Computed values

formula	space group	system	theory	remark	result
H$_{2}$/α-cristobalite SiO$_{2}$(101) with 4.9 Si–CH$_{3}$ nm⁻²	-	coverage 0.61 per nm², intact	rev-vdW-DF2//r2SCAN+rVV10	not checked against measurements	E$_{ads}$ (negative for stable adsorption) -0.06 eV
HCOO adsorbed on Ru(0001)	-	-	rev-vdW-DF2	this method missed its lab check	formation energy referenced to gas-phase H$_{2}$O, CH$_{4}$ and H$_{2}$ 0.67 eV
pair of neutral Ba and Hf atoms in vacuum	-	lowest electronic state found, head-on collision, by centre-of-mass energy	scalar-relativistic ωB97M-V	not checked against measurements; lacks spin-orbit coupling, which matters here	apsis of the collision at 1 eV 2.329 Å; apsis of the collision at 3 eV 2.131 Å; apsis of the collision at 10 eV 1.867 Å; apsis of the collision at 30 eV 1.587 Å; apsis of the collision at 100 eV 1.277 Å; apsis of the collision at 300 eV 1.007 Å
amorphous Al$_{2}$O$_{3}$ surface with an OH density of 7.2 nm⁻²	-	reaction [C2H3O2]* + MoCl5 → Cl* + [C2H3O2]MoCl4* at a full inhibitor layer of acetic acid (bound by AcOH + OH* → C2H3O2* + H2O; 5.4 per nm²), 1.11 nm² cell, gas at 10 Pa	transition-state theory on r2SCAN+rVV10	not checked against measurements; an unconfirmed saddle; one patch of a glass that a learned potential made; other bonds change too; the reference layer relaxed to a lower form; the slab has a lower form; with estimated vibrations	Arrhenius activation energy of the reaction from the adsorbed state at 400 °C 2.31 eV; log10(A / s⁻¹) for the reaction from the adsorbed state at 400 °C 13.2; log10 of the forward rate constant from the adsorbed state (s⁻¹) at 400 °C -4.1; decadic logarithm of the reverse reaction rate constant, k in s⁻¹, at 400 °C 3.9; base-10 logarithm of the per-site forward rate in s⁻¹ at 400 °C, assuming no reverse reaction -10.5
gaseous ReI5	-	name: rhenium pentaiodide	r2SCAN-D4//ωB97X-D3(BJ)	not checked against measurements; includes a large, rough spin-orbit shift; probably a little low, as the bonds to iodine come out too short	negative-ion vertical detachment energy 3.69 eV
In_Ta defect 4.6 Å below the Ta(110) surface	-	-	RPBE on rescaled rev-vdW-DF2 geometries	the same calculation in rev-vdW-DF2 missed its lab check on pure metals	substitutional incorporation energy (In source: gaseous InH$_{3}$ minus 3/2 H$_{2}$, Ta sink: crystalline Ta) -1.39 eV
C-for-In substitution in a freestanding monolayer of InSe	-	-	hybrid DFT (HSE06)	-	most positive thermodynamically stable charge 1 e; q$_{min}$ (stable charge states) -1 e
first transition state in the aqueous oxidation of the Si-Si bond of SiH3-SiH3 (a cluster model of silicon) by H2O2 with F⁻	-	3 further explicit waters, etchant at 1 mol/L, its parts already together, multistep oxidation; at this point: Si-O forms and 2 H transfers	ωB97M-V/SMD//B3LYP-D4	-	Wiberg bond index of the Si–Si bond to the leaving group 0.99; IAO net charge q(Si) of the central atom 0.46 e; IAO charge on the leaving Si 0.36 e; forming-bond Si–O Wiberg index 0.20
freestanding HfO$_{2}$ membrane with (011) faces and 8 cation layers, derived from the monoclinic P21/c polymorph	-	at +3% biaxial strain, bare	one-shot HSE06 on r2SCAN+rVV10 orbitals and geometries	not checked against measurements; the k-mesh can miss a band edge	ionisation energy (mean of both faces) 7.09 eV; mean of the top- and bottom-surface EAs 1.65 eV; calculated energy gap (counting any surface states) 5.44 eV
solid Ir(C15H27Si)(C6H10) (C15H27Si has SMILES Cc1c(C)c([Si](C)(C)C(C)(C)C)[c-](C)c1C, C6H10 has SMILES C=C(C)C(=C)C)	-	molecular crystal, space group P-1, 2 formula units per primitive cell, hypothetical packing copied from the Rh analogue	rev-vdW-DF2	-	mean r(Ir–C) 2.187 Å; shortest intermolecular carbon–hydrogen contact distance 2.64 Å; shortest H···H contact between neighboring molecules 2.17 Å; shortest C···C contact between neighboring molecules 3.62 Å
bixbyite indium oxide	Ia$\bar{3}$	oxygen vacancy, charge +1, spin 1/2, about C1 symmetry, nucleus: In with 6 O at 2.13 to 2.22 Å, 6.74 Å from the atom with the most spin	r2SCAN on HSE06 geometries	probably depends on the cell's size	C$_{Q}$(¹¹⁵In) -113 MHz; Voronoi atomic spin population ρ 0.007 electrons
amorphous indium gallium zinc oxide with an atomic ratio of In:Ga:Zn = 3:2:1	-	O atom (bonded to 2 In, 1 Ga and 1 Zn; 2.86 Å from the defect) at an O vacancy holding one H (charge +1; as H on metal; the missing O was bonded to 2 In and 1 Zn; nearest metals In at 1.9 Å, Zn at 2.3 Å, In at 2.6 Å, Ga at 2.9 Å and Ga at 3.3 Å)	DFT (r2SCAN)	such values missed their lab check; a learned potential made the glass; includes a lasting rearrangement of the glass	¹⁷O NMR quadrupolar coupling parameter C_Q 1.70 MHz; quadrupolar asymmetry parameter η$_{Q}$ 0.81
clean RuAl(110) surface	-	I atom (bonded to Hf, and to 2 Ru of the surface; one of 2 alike) of intact adsorbed HfI4, coverage 1.00 per nm²	r2SCAN on r2SCAN+rVV10 geometries	partly dissociated, with a bond stretched by over 18%	ground-state Bader charge of I -0.43 e; final-state partial charge on I from Bader analysis, including the charge of the core hole -0.04 e; increase in the adsorbate's Bader electron population with the core hole (an overestimate of the charge transfer) 0.76
tetragonal PdO$_{2}$ (palladium dioxide)	P4$_{2}$/mnm	-	rev-vdW-DF2	not checked against measurements; counts from a falsely ferromagnetic state of an element; has imaginary modes; open d shells are described poorly without a U	enthalpy of formation -0.43 eV per atom
beta-silicon nitride	-	substitutional osmium impurity at the silicon site, net spin 0 μB at charge 0 and 1 μB at charge -1	HSE06 + one-dimensional multiphonon theory	from an extrapolated curve; depends on where the coupling is taken; such values missed their lab check badly, and real capture can be far faster	direct nonradiative multiphonon electron capture cross section at T = 300 K, initial charge state 0 6e-21 cm²; direct nonradiative multiphonon electron capture cross section at T = 150 K, initial charge state 0 2.4e-21 cm²; direct nonradiative multiphonon electron capture cross section at T = 450 K, initial charge state 0 2.1e-20 cm²; electron trapping coefficient at 300 K via direct multiphonon emission, trap charge state 0 prior to capture 8.3e-14 cm³/s; apparent activation energy for thermally activated electron capture, from σ$_{n}$(T) near 300 K, capture at charge 0 0.06 eV
homogeneous gas reaction MoO$_{2}$F$_{2}$ + CH$_{3}$ → MoO$_{2}$F + CH$_{3}$F (abstraction route)	-	-	ωB97X-D3(BJ)	-	doublet TS entropy relative to isolated reactants (T = 298 K, p = 1 bar) -127.7 J/(mol K); ΔZPVE from the separated reactants to the doublet TS 10.9 kJ mol⁻¹
low-density non-crystalline InGaZnO$_{4}$ (mass density 5.53 g/cm³)	-	O atom (bonded to 1 In, 1 Ga and 1 Zn; 3.00 Å from the defect) at interstitial H (charge +1; as a hydroxyl; nearest metals Zn at 2.6 Å, In at 2.7 Å, In at 2.8 Å, Ga at 3.2 Å and Ga at 3.2 Å)	HSE06 on r2SCAN geometries	such values missed their lab check; a learned potential made the glass; includes a lasting rearrangement of the glass	¹⁷O NMR quadrupolar coupling parameter C_Q 5.49 MHz
reaction Ir(EtCp)(cod)* → Ir(EtCp)* + cod* on Ir(211)	-	cod: 1,5-cyclooctadiene	harmonic transition-state theory on rev-vdW-DF2	this method missed its lab check on barriers; the barrier may be far too high, as the path may not begin at the reactant's lowest pose; the saddle is mainly another motion than the bond's breaking	200 °C forward rate constant, log10(k/s⁻¹) -25.2; 300 °C forward rate constant, log10(k/s⁻¹) -18.1; 400 °C forward rate constant, log10(k/s⁻¹) -13.1; log₁₀(k_−1/s⁻¹), reverse step, per site with θ = 1 for each reacting adsorbate, T = 300 °C -32.7; log10 of the reaction probability per gas-surface collision at 300 °C -0.2
gas-phase dissociative ionization e⁻ + TeCl(OEt) → Te(OEt) + Cl⁺ + 2 e⁻	-	-	CCSD(T)//ωB97X-D3(BJ)	not checked against measurements	thermochemical threshold E$_{th}$(0 K) 15.64 eV
polar orthorhombic (Pca21) HfO2 with Al on 6.25% of the cation sites and compensating vacancies on 1.56% of the O sites	-	(001) film at -1% biaxial strain, one quasi-random Hf30Al2O63 cell, lowest unconstrained path found for polarization reversal in 32 formula units	r2SCAN+rVV10	not checked against measurements; the path passes a structure below both polar states	polarization switching barrier 39.2 meV per formula unit
Σ83 (119)[1-10] symmetric tilt grain boundary in diamond-cubic Ge	-	-	DFT (r2SCAN)	not checked against measurements; a lower structure may exist; may depend on the cell's size	Griffith work of fracture to the crystal's plain, relaxed surfaces 2.40 J m⁻²
near-interface H_i at the GaN(0001)/pseudomorphic Al$_{0.5}$Ga$_{0.5}$N interface	-	2.4 Å into the Al0.5Ga0.5N from interface 1, the Ga face, (0001), of GaN against Al0.5Ga0.5N, bonded to 1 N at charge +1, bonded to 2 Al + 1 Ga at charge -1, Fermi level at the VBM of GaN, against H2 molecules	HISS	one site in one model; its depth differs with its charge; not checked against measurements	formation energy (q = +1) -1.15 eV
splitting of an adsorbed CN species into atomic C and atomic N, both adsorbed on W(110)	-	-	rev-vdW-DF2	-	C-N separation at the saddle point for the dissociating bond 1.85 Å; ν‡ (magnitude of the imaginary frequency, fixed slab) 516 cm-1; net Bader charge of the adsorbate at the transition state -1.92 e; ZPVE correction to the forward barrier height -0.07 eV
interstitial H in amorphous In-Ga-Zn oxide (In:Ga:Zn = 1:1:2)	-	162-atom sample no. 5	DD-PBE0	a learned potential made the glass; not checked against measurements	(+1/-1) transition level below the conduction band minimum (most stable site for each charge state, hydride only for charge -1) -0.48 eV; (+1/-1) charge transition level below the conduction band minimum, between the most stable site of each charge state -0.36 eV